{"compound": "Hf2GeP", "space_group": "No. 194", "method": "DFT (r2SCAN)", "worst-axis resistivity scaling figure of merit ρ0 × λ [×10⁻¹⁶ Ω m²]": 30.0}
{"compound": "Pt4SnGe", "space_group": "No. 15", "method": "DFT (r2SCAN)", "worst-axis resistivity scaling figure of merit ρ0 × λ [×10⁻¹⁶ Ω m²]": 22.6}
{"compound": "Y4Cu3Ga", "space_group": "Pmm2", "method": "DFT (r2SCAN)", "worst-axis resistivity scaling figure of merit ρ0 × λ [×10⁻¹⁶ Ω m²]": 52.3, "transport spin polarisation [%]": 10}
{"compound": "VCoNi2", "space_group": "No. 123", "method": "DFT (r2SCAN)", "worst-axis resistivity scaling figure of merit ρ0 × λ [×10⁻¹⁶ Ω m²]": 14.4, "transport spin polarisation [%]": 48}